Benchmark for orthorhombic MgGeN2

Density. Calculations give 4.509 g/cm³ with LDA, 4.42 g/cm³ with derived from the RPA on the volume (on r2SCAN's orbitals), 4.29 g/cm³ with PBE, 4.44 g/cm³ with r2SCAN+rVV10, 4.43 g/cm³ with HSE06, 4.406 g/cm³ with PBEsol, 4.45 g/cm³ with r2SCANh and 4.42 g/cm³ with r2SCAN. Experiment gives 4.41 g/cm³ (X-ray density, X-ray powder diffraction).